DFT results

Within r2SCAN, K2NiF4-type Ba$_{2}$RuO$_{4}$ (0 0 1) (space group I4/mmm) is found to have a surface energy γ of 0.47 J/m2.

Within r²SCAN+U, the (101) surface of LiNi3AlO5 (space group Cm) is found to have a surface energy γ of 1.15 J/m2.

orthorhombic Sc-Ni-Al compound Sc$_{3}$Ni$_{3}$Al (1 1 2) (space group Cmcm) (without spin polarization) was studied in r2SCAN, where its surface energy γ equals 1.69 J/m2.

A (1 0 0)-oriented surface of gahnite (ZnAl$_{2}$O$_{4}$) was studied in r2SCAN (remark: may be polar), where its surface energy γ equals 2.29 J/m2.

tetragonal barium hafnium titanium oxide Ba$_{2}$HfTiO$_{6}$ (1 0 0) (space group P4mm) was studied in r2SCAN, where its surface energy γ equals 1.38 J/m2.

orthorhombic Mg-Zn-Sn compound Mg$_{2}$Zn$_{3}$Sn$_{6}$ (1 5 1) (space group Cmcm) was studied in r2SCAN (remark: perhaps lowered by a distortion), where its surface energy γ equals 0.36 J/m2.

Within r2SCAN, the (112) surface of Ag3AsS4 (space group I-42m) is found to have a surface energy γ of 0.33 J/m2.

Within r2SCAN, zincblende Ge$_{0.5}$Si$_{0.5}$ (1 1 1) (space group F$\bar{4}$3m) (remark: may be polar) is found to have a surface energy γ of 1.59 J/m2.

Within r2SCAN, rhombohedral lithium iron gallium oxide Li$_{4}$Fe$_{3}$GaO$_{8}$ (01$\bar{1}$5) (space group R$\bar{3}$m) (remark: may be polar) is found to have a surface energy γ of 1.14 J/m2.

Within r2SCAN, cubic Li-Pt-Al compound LiPtAl$_{2}$ (1 1 0) (space group Fm$\bar{3}$m) is found to have a surface energy γ of 1.28 J/m2.

tetragonal Sr$_{2}$Cu$_{2}$CoO$_{2}$S$_{2}$ (1 1 6) (space group I4/mmm) was studied in r2SCAN, where its surface energy γ equals 0.79 J/m2.

double perovskite Ca$_{3}$TeO$_{6}$ (1 1 1) was studied in r²SCAN+rVV10, where its surface energy γ equals 1.59 J/m2.